Simulation summary

Formula  System  Functional  Result
transition state of the gas-phase oxidative addition Rh(acac)(CO) + HF → RhH(acac)F(CO)  singlet path; acac: acetylacetonate  ωB97X-D3(BJ)  F···H separation in the bond undergoing cleavage 1.37 Å; Mayer bond order (MBO) of the F–H bond being broken 0.32; r_Rh–F (forming bond) 2.03 Å; Mayer bond index for the forming Rh-F bond 0.47; r_Rh–H (forming bond) 1.55 Å; Mayer bond index for the forming Rh-H bond 0.69
pre-reaction complex of the gas-phase oxidative addition Rh(CH₂CHCH₂)(CO) + HF → RhH(CH₂CHCH₂)F(CO)  in the singlet electronic state  ωB97X-D3(BJ)  d(F–H) for the bond broken by the reaction 0.93 Å; fluorine-hydrogen bond order from Mayer analysis for the bond that the reaction breaks 0.93; Rh-F bond distance (bond that forms during the reaction) 2.36 Å; Mayer bond order of the Rh–F bond formed in the reaction 0.15; Rh-H bond distance (bond that forms during the reaction) 2.71 Å; Mayer bond order of the Rh–H bond formed in the reaction 0.00
transition state of the gas-phase oxidative addition Rh(C2H4)2(acac) + HF → RhH(C2H4)2(acac)F  singlet path; acac: acetylacetonate  ωB97X-D3(BJ)  F···H separation in the bond undergoing cleavage 1.45 Å; Mayer bond order (MBO) of the F–H bond being broken 0.26; r_Rh–F (forming bond) 2.12 Å; Mayer bond index for the forming Rh-F bond 0.42; r_Rh–H (forming bond) 1.54 Å; Mayer bond index for the forming Rh-H bond 0.63